Simulation summary

| Crystal | Symmetry | Case | Method | Remark | Result | lab value |
|---|---|---|---|---|---|---|
| BaAgSi | No. 198 | La on the Ba site, site fraction 1/8 | PBEsol | - | mean density of states in a window of roughly ±0.4 eV centred on E_F 0.481 states/eV per atom | - |
| SnO (stannous oxide) | No. 19 | (010) slab, 13.6-Å-thick slab | sX-LDA | - | calculated minimum direct band gap 1.503 eV | bulk SnO (P4/nmm): smallest direct gap = 2.27 eV |
| Hf4ZrSSe9 | No. 156 | neutral Zr antisite on the Hf site (site 3 of 4), pure-element reservoirs, 45-atom supercell | LDA | doubtful: it includes the strain energy of another functional's geometry | E_form -0.14 eV | - |
| H4CoO2Br2 | No. 12 | I on the Br site, site fraction 1/6 | PBEsol | - | calculated widest gap in the density of states around E_F 0.561 eV; calculated electronic gap between occupied and empty levels 0.265 eV | - |
| MgScGa | P31m | Sn substituting for Ga (next to 6 Mg and 3 Sc), 1 in 9 | LDA | - | mean density of states in a window of roughly ±0.4 eV centred on E_F 0.599 states/eV per atom | - |
| NbRh | No. 11 | - | LDA | doubtful: it includes the strain energy of another functional's geometry | formation energy -0.37 eV atom⁻¹ | - |
| Ta4AlGe | No. 97 | - | PET-OMAD-S (machine-learned potential) | without LO-TO splitting | ω_max(Γ) 416 cm^-1 | - |
| Y2S2Se(100) | No. 71 | 12.0-Å-thick slab | r2SCAN | - | conduction band minimum below the vacuum level 3.15 eV | - |